We ran PBEsol on orthorhombic Cd2SSe2TeZn2 [Amm2, orthorhombic] and found that its ΔEf is -0.55 eV atom⁻¹. When tetragonal Ba2BrSb [P4/mmm, tetragonal] is calculated with HSE06 (remark: doubtful: it includes the strain energy of another functional's geometry), the ΔEf is -1.70 eV atom⁻¹. When orthorhombic Cd2HgSn2Te5 [Imm2, orthorhombic] is calculated with r2SCAN+SOC (remark: doubtful: it includes the strain energy of another functional's geometry), the ΔEf is -0.28 eV atom⁻¹. We ran OFR2 on orthorhombic AsIn4Sb3 [Pmm2, orthorhombic] and found that its ΔEf is -0.20 eV atom⁻¹. When orthorhombic As3GaP2Sb4 [Imm2, orthorhombic] is calculated with LDA, the ΔEf is 0.25 eV atom⁻¹. We ran MS2 on tetragonal BaCaSr2Zn [P4/mmm, tetragonal] (remark: doubtful: it includes the strain energy of another functional's geometry) and found that its ΔEf is 0.01 eV atom⁻¹. When trigonal HfMgN2 [P3m1, trigonal] is calculated with r2SCAN, the ΔEf is -1.57 eV atom⁻¹. We ran HSE06 on trigonal Co2MgPd3 [P-3m1, trigonal] and found that its ΔEf is -0.55 eV atom⁻¹. When YScIn2N4 [C2/m] is calculated with MACE-MPA-0 (machine-learned potential), the ΔEf is -0.76 eV atom⁻¹. When tetragonal Hf2HgTi [P4/mmm, tetragonal] is calculated with RPA@r2SCAN, the ΔEf is -0.07 eV atom⁻¹. We ran LDA on orthorhombic AuNb3Ta [Cmmm, orthorhombic] (remark: doubtful: it includes the strain energy of another functional's geometry) and found that its ΔEf is -0.07 eV atom⁻¹. We ran HSE06 on Ti6Ga2BC [C2/m] and found that its ΔEf is -0.66 eV atom⁻¹.